{"compound": "α-cristobalite SiO₂(101) with 4.9 Q3 silanols per nm²", "system": "etch step (*CH2)2(*O)SiF + CH3F(g) → (*CH2)(*O)SiF2 + *CH2(CH3) (CH3F breaking the Si-C back bond; CH2 in place of two of the site's O neighbours), 1.63 nm² supercell", "method": "RPBE//r2SCAN+rVV10", "remark": "r2SCAN+rVV10 missed its lab check on barriers", "intrinsic activation energy (relative to the adsorbed reactant) [eV]": 3.79, "E_TS relative to the separated reactants [eV]": 3.67, "barrier height for the reverse reaction [eV]": 1.53}
{"compound": "otherwise Cl-terminated Si(001)-(2×1)", "system": "reaction SiHCl3(g) → SiHCl2* + Cl* (dissociative adsorption) at the two atoms of one dimer (bare Si and bare Si), 2.36 nm² supercell", "method": "r2SCAN+rVV10", "remark": "this method missed its lab check on barriers", "activation barrier from the adsorbed state [eV]": 0.29, "TS energy vs. separated reactants [eV]": -0.30, "reverse activation barrier E_a(rev) [eV]": 1.86, "energetic span δE, max(E_j − E_i) with state j after state i [eV]": 0.29}
{"compound": "H-covered Si0.5Ge0.5(001)-2×1, strained to the lattice of Si (−2.0%)", "system": "reaction H* + H* → H2(g) (recombinative desorption) at the two atoms of one dimer (Ge-H and Ge-H), 2.36 nm² cell", "method": "RPBE//r2SCAN+rVV10", "remark": "r2SCAN+rVV10 missed its lab check on barriers; a higher saddle may lie on the way; one random arrangement of the alloy; other bonds change too; the surface rearranged as it relaxed", "E_act [eV]": 2.01, "E_a,rev (from adsorbed products) [eV]": 1.11}